{"formula": "fergusonite LuNbO4", "sg": "C2/c", "case": "+0.8% uniaxial strain along [100]", "xc": "r2SCAN+D3(BJ)-ATM", "one-third of the trace of the high-frequency dielectric tensor": 4.610, "polarization-averaged long-wavelength refractive index": 2.147}
{"formula": "CaHfO3", "sg": "R3c", "xc": "HLE16", "one-third of the trace of the high-frequency dielectric tensor": 3.939, "polarization-averaged long-wavelength refractive index": 1.985, "n_e − n_o": -0.044}
{"formula": "Na4SiCN4", "sg": "C2/m", "xc": "PBEsol", "remark": "doubtful", "one-third of the trace of the high-frequency dielectric tensor": 3.462, "polarization-averaged long-wavelength refractive index": 1.861}
{"formula": "AlO", "sg": "Imm2", "xc": "r2SCAN+D3(BJ)-ATM", "one-third of the trace of the high-frequency dielectric tensor": 4.042, "polarization-averaged long-wavelength refractive index": 2.010}
{"formula": "SnZnSe2", "sg": "R3m", "xc": "EV93", "remark": "doubtful", "one-third of the trace of the high-frequency dielectric tensor": 7.885, "polarization-averaged long-wavelength refractive index": 2.808}
{"formula": "BeZn3S2Se2", "sg": "Amm2", "xc": "EV93", "one-third of the trace of the high-frequency dielectric tensor": 5.704, "polarization-averaged long-wavelength refractive index": 2.388}
{"formula": "Cu2CdSiS4", "sg": "I-42m", "xc": "PBEsol", "remark": "doubtful", "one-third of the trace of the high-frequency dielectric tensor": 7.871, "polarization-averaged long-wavelength refractive index": 2.806}
{"formula": "ZnAl2S4", "sg": "P-42m", "xc": "PBEsol", "one-third of the trace of the high-frequency dielectric tensor": 5.429, "polarization-averaged long-wavelength refractive index": 2.330, "n_e − n_o": 0.008}
{"formula": "LuInV2O8", "sg": "I-4", "xc": "r2SCAN", "one-third of the trace of the high-frequency dielectric tensor": 5.086, "polarization-averaged long-wavelength refractive index": 2.255, "n_e − n_o": -0.127}
{"formula": "BaSr2Ga4O9", "sg": "R32", "case": "on the lattice of BaSr2In4O9", "xc": "PBEsol", "remark": "doubtful", "one-third of the trace of the high-frequency dielectric tensor": 5.313, "polarization-averaged long-wavelength refractive index": 2.305}
{"formula": "Zn2P2O7", "sg": "C2/c", "xc": "r2SCAN+D3(BJ)", "one-third of the trace of the high-frequency dielectric tensor": 2.950, "polarization-averaged long-wavelength refractive index": 1.718}
{"formula": "RbScC2O6", "sg": "R-3", "xc": "PBEsol", "one-third of the trace of the high-frequency dielectric tensor": 2.939, "polarization-averaged long-wavelength refractive index": 1.714, "n_e − n_o": -0.277}
{"formula": "CdZn4Se4Te", "sg": "Cm", "xc": "r2SCAN+D3(BJ)-ATM", "one-third of the trace of the high-frequency dielectric tensor": 6.787, "polarization-averaged long-wavelength refractive index": 2.605}
{"formula": "Rb2Ag2ThO4", "sg": "C2/m", "xc": "r2SCAN+D3(BJ)", "one-third of the trace of the high-frequency dielectric tensor": 4.068, "polarization-averaged long-wavelength refractive index": 2.017}
{"formula": "HfPbGe2O8", "sg": "C2/m", "xc": "PBEsol", "remark": "doubtful", "one-third of the trace of the high-frequency dielectric tensor": 5.521, "average lattice thermal conductivity at 300 K [W/mK]": 11.95, "Tr(κ_L)/3 at 300 K with zero isotopic mass variance [W/mK]": 12.03, "polarization-averaged long-wavelength refractive index": 2.350}
{"formula": "SrTa2O6", "sg": "C2/m", "xc": "PBEsol", "one-third of the trace of the high-frequency dielectric tensor": 3.894, "polarization-averaged long-wavelength refractive index": 1.973}
{"formula": "BaSrGa4O8", "sg": "P-31m", "xc": "r2SCAN+D4", "one-third of the trace of the high-frequency dielectric tensor": 3.267, "polarization-averaged long-wavelength refractive index": 1.808, "n_e − n_o": -0.059}
{"formula": "Ga2TaNbO8", "sg": "Cm", "xc": "r2SCAN+D3(BJ)", "one-third of the trace of the high-frequency dielectric tensor": 4.084, "polarization-averaged long-wavelength refractive index": 2.021}
{"formula": "Sr2AuO2I", "sg": "R-3m", "xc": "PBEsol", "one-third of the trace of the high-frequency dielectric tensor": 4.307, "polarization-averaged long-wavelength refractive index": 2.075, "n_e − n_o": 0.020}
{"formula": "RbNa2TaSe4", "sg": "I-42m", "xc": "r2SCAN", "one-third of the trace of the high-frequency dielectric tensor": 3.955, "polarization-averaged long-wavelength refractive index": 1.989, "n_e − n_o": 0.014}
{"formula": "BaZn2Pb3S6", "sg": "C2/m", "xc": "PBEsol", "remark": "doubtful", "one-third of the trace of the high-frequency dielectric tensor": 11.73, "polarization-averaged long-wavelength refractive index": 3.425}
{"formula": "K4InI3Br2", "sg": "C2/m", "case": "+3% uniaxial strain along [010], other dimensions held", "xc": "r2SCAN", "one-third of the trace of the high-frequency dielectric tensor": 3.132, "polarization-averaged long-wavelength refractive index": 1.770}
{"formula": "CdHgZn3Te5", "sg": "Imm2", "xc": "PBEsol", "remark": "doubtful", "one-third of the trace of the high-frequency dielectric tensor": 10.40, "average lattice thermal conductivity at 300 K [W/mK]": 2.670, "Tr(κ_L)/3 at 300 K with zero isotopic mass variance [W/mK]": 2.706, "polarization-averaged long-wavelength refractive index": 3.224}
{"formula": "BaSrCdMoO6", "sg": "F-43m", "case": "on the lattice of BaSrZnMoO6", "xc": "EV93", "one-third of the trace of the high-frequency dielectric tensor": 4.870, "polarization-averaged long-wavelength refractive index": 2.207, "n_e − n_o": 0.000}